Computed values

According to PET-OMAD-S+D3(BJ) (machine-learned potential), 2H-SnS2 (P-3m1) (+3% biaxial strain in the (0001) plane) has an energy relative to the unstrained structure of 15.65 meV/atom and a direction-averaged in-plane stress σ$_{ip}$ (positive for tension) of 3.797 GPa.

At the EAM (force field) level, FeCoPtNi (#47) (+1% biaxial strain in the (001) plane) shows an energy relative to the unstrained structure of 0.816 meV/atom and a direction-averaged in-plane stress σ$_{ip}$ (positive for tension) of 1.061 GPa.

At the PBE level, rutile TiO$_2$ (+2.25% biaxial strain in the (001) plane) shows an energy relative to the unstrained structure of 10.03 meV/atom and a direction-averaged in-plane stress σ$_{ip}$ (positive for tension) of 6.802 GPa.

At the r2SCAN level, HfSiO$_4$ (#3) (-0.75% uniaxial strain along [010]) shows an energy relative to the unstrained structure of 0.209 meV/atom and a uniaxial stress (tension positive) of -0.428 GPa.

At the WC level, Hg$_2$SSe (#156) (-1% biaxial strain in the (0001) plane) shows an energy relative to the unstrained structure of 1.361 meV/atom and a direction-averaged in-plane stress σ$_{ip}$ (positive for tension) of -0.792 GPa.

According to SevenNet-l3i5 (machine-learned potential), TiNbGa$_2$ (#47) (-0.75% biaxial strain in the (001) plane) has an energy relative to the unstrained structure of 0.845 meV/atom and a direction-averaged in-plane stress σ$_{ip}$ (positive for tension) of -1.120 GPa.

According to PET-OMAD-S (machine-learned potential), Ti2GaAl (Pmmm) (+2% biaxial strain in the (001) plane) has an energy relative to the unstrained structure of 7.591 meV/atom and a direction-averaged in-plane stress σ$_{ip}$ (positive for tension) of 4.043 GPa.

At the PET-MAD-S 1.6 (machine-learned potential) level, Cd$_3$Zn$_3$S$_4$Se$_2$ (#156) (-3% biaxial strain in the (0001) plane, other dimensions held) shows an energy relative to the unstrained structure of 18.89 meV/atom and a direction-averaged in-plane stress σ$_{ip}$ (positive for tension) of -4.556 GPa.

According to LDA, SnGeGaSb$_3$Te$_8$ (#6) (+2.4% uniaxial strain along [010], other dimensions held) (remark: doubtful) has an energy relative to the unstrained structure of 4.033 meV/atom.

According to PET-MAD-S 1.6 (machine-learned potential), Y-123 (YBa$_2$Cu$_3$O$_7$) (+1% biaxial strain in the (001) plane, other dimensions held) has an energy relative to the unstrained structure of 2.984 meV/atom and a direction-averaged in-plane stress σ$_{ip}$ (positive for tension) of 3.526 GPa.

At the PBE level, pyrochlore La2Ti2O7 (Fd-3m) (+3% uniaxial strain along [110], other dimensions held) shows an energy relative to the unstrained structure of 9.382 meV/atom and a uniaxial stress (tension positive) of 7.704 GPa.

At the PBEsol level, HgAlGaS$_4$ (#3) (+3% shear strain between [010] and [100]) shows an energy relative to the unstrained structure of 2.045 meV/atom and a σ$_{shear}$ of 0.985 GPa.

At the CHGNet 0.3.0 (machine-learned potential) level, Ag$_4$Cu$_3$Al (#25) (+1% biaxial strain in the (100) plane) shows an energy relative to the unstrained structure of 1.077 meV/atom and a direction-averaged in-plane stress σ$_{ip}$ (positive for tension) of 1.122 GPa.

At the PBEsol level, a freestanding sheet of BiInBr$_6$ (+4.8% biaxial strain in its plane) shows an energy relative to the unstrained structure of 13.14 meV/atom and an average in-plane stress σ$_{2D}$ (+ tensile, − compressive) of 0.844 N/m.

According to MACE-MPA-0 (machine-learned potential), GeSi$_2$O$_6$ (#5) (+0.8% uniaxial strain along [100]) has an energy relative to the unstrained structure of 0.192 meV/atom and a uniaxial stress (tension positive) of 0.575 GPa.

According to SevenNet-l3i5+D3(BJ) (machine-learned potential), m-ZrO$_2$ (+1% uniaxial strain along [010]) has an energy relative to the unstrained structure of 0.886 meV/atom and a uniaxial stress (tension positive) of 2.424 GPa.